Ni(CO3)(O2) [P1] / r²SCAN+U+rVV10 / modulus of rigidity (G) 21.2 GPa / Young's modulus 53.4 GPa / Poisson's ratio (μ) 0.26 / density 3.18 g/cm³ / bulk modulus of elasticity 26.5 GPa / universal anisotropy 5.1
Hf2FeIr [P4/mmm] / r2SCAN / modulus of rigidity (G) 71.5 GPa / Young's modulus 190 GPa / universal anisotropy 0.06